Simulation summary

Formula  Symmetry  Method  Volume [Å³/atom]
tetragonal MgPd₃  I4/mmm, No. 139  PBEsol  15.0